DFT results

r²SCAN run on orthorhombic ordered W₀.₁₂₅Mo₀.₈₇₅N [Pmm2] finished: density of states within about 0.4 eV of the Fermi level = 0.380 states/eV per atom
MACE-MPA-0 (machine-learned potential) run on trigonal O2 Ti1 [P3₁21], neutral titanium monovacancy (VTi), oxygen-rich, 27 atoms/cell finished: formation energy = 4.06 eV
PBE run on (0001) rhombohedral Cu3 In1 O2 surface [R3̄m], film 6.5 angstroms in thickness finished: surface energy = 0.06 J/m2
B3LYP run on K4Ta2Sb2O11N [Pm], far pair finished: computed gap between filled and empty levels = 2.083 eV, net spin moment of the cell = 2 μB, largest spin moment on one atom = 0.641 μB
PBEsol run on rhombohedral Al1 As6 Ga5 [R3], neutral aluminum-on-arsenic antisite (AlAs) (site 4 of 4), cell size N_atoms = 24 finished: mean outward shift of the defect site's first shell of neighbours = 0.040 Å, largest shift of a host atom = 0.140 Å
PET-OMat-S (machine-learned potential) run on C40 TaSi2 [P6222], (0001) surface, 4.4 Å film finished: surface energy = 1.96 J/m2
PBEsol run on (112̄0) trigonal Al1 B2 P3 surface [P3m1], film 3.4 angstroms in thickness finished: ionization energy = 5.68 eV
PBEsol run on zincblende MgSe, neutral selenium self-interstitial (Seᵢ), cell size N_atoms = 32 finished: computed widest gap near the Fermi level = 1.953 eV, computed gap between filled and empty levels = 1.953 eV; vs experimental value: undoped MgSe (zinc blende, F-43m): band gap 4.05 eV (300 K)
PBE+D3 run on BaSnF4 [P4/nmm], Ga substituting for Sn, 1 in 4 finished: net spin moment of the cell = 0.998 μB, largest spin moment on one atom = 0.403 μB
PBEsol run on S2 Ti1, freestanding sheet finished: ionization energy = 6.78 eV
optB86b-vdW run on Ti, (112̄0) thin film, around 7 angstroms thick, outermost titanium swapped out for nickel finished: density of states within about 0.2 eV of the Fermi level = 1.009 states/eV per atom
MACE-MPA-0+D3(BJ) (machine-learned potential) run on orthorhombic As4 Ga1 In4 Sb1 [Imm2] finished: bulk modulus = 56 GPa
PBE+D3(BJ) run on orthorhombic Sb2 Se3 [Pnma], freestanding sheet, 2-layer finished: hole mass (harmonic mean over directions) = 0.797 m_e
HSE06@PBE run on trigonal ordered MoS₀.₂₅Se₁.₇₅ [P3m1] finished: computed widest gap near the Fermi level = 1.155 eV, computed gap between filled and empty levels = 1.155 eV
HSE06@PBE run on Se1 Zn1, (110) thin film, around 12 angstroms thick, outermost selenium swapped out for oxygen finished: ionization energy = 5.84 eV
PBE+D3(BJ) run on InGaO3 [Cm] finished: computed band gap = 1.49 eV; vs experimental value: InGaO3 (β-Ga2O3 type, C2/m): band gap 3.3 eV (approximate)